Calculated properties

tetragonal Au1 Ca2 Zn7 (space group No. 115) by DFT-r2SCAN → avg. Bader charge (Ca) 1.41 e, avg. Bader charge (Au) -1.01 e, avg. Bader charge (Zn) -0.26 e
monoclinic La3 Ni1 Rh1 (space group No. 12) by DFT-r2SCAN → ratio of absorption cross-section to particle volume for a small sphere suspended in water at wavelengths of 400 to 700 nm 17 μm²/μm³, ratio of absorption cross-section to particle volume for a small sphere suspended in water at wavelengths of 700 to 1350 nm 5.6 μm²/μm³
hexagonal Co3 Zr7 (space group No. 186) by DFT-r2SCAN → unscreened free-carrier plasma energy ħω_p 1.69 eV, position of the lowest plasmon resonance 16.73 eV, quasi-static Q_LSPR (−ε1/ε2) at 633 nm 0.08, solar absorptance of an opaque sample 37 %, light transmittance τv of a 10 nm layer 18 %, hyperbolic bandwidth 0.00 eV
tetragonal As4 Ba4 Ti1 (space group No. 137) by r²SCAN+rVV10 → E_f -1.34 eV atom⁻¹
cubic C1 Rh3 Sc1 (space group No. 221) by DFT-r2SCAN → minimum Rh–C interatomic distance 2.03 angstrom, minimum Sc–Rh interatomic distance 2.88 angstrom
orthorhombic Ge1 Ni2 Sn1 (space group No. 57) by DFT-r2SCAN → second-order elastic constant C11 123 GPa, second-order elastic constant C12 134 GPa, second-order elastic constant C13 106 GPa, second-order elastic constant C22 207 GPa, second-order elastic constant C23 106 GPa, second-order elastic constant C33 225 GPa
tetragonal Mn4 Nb3 V1 (space group No. 123) by DFT-r2SCAN → interband part of Im ε(ω) at a photon energy of 3 eV 25, interband part of Im ε(ω) at a photon energy of 5 eV 14
triclinic Ba1 Cu2 S3 Se1 Sn1 (space group No. 1) by r²SCAN+rVV10 → energy above the hull (EAH) 34 meV/atom, energy of cohesion 4.15 eV atom⁻¹, ρ 4.78 g cm⁻³, formation energy with SOC -0.915 eV atom⁻¹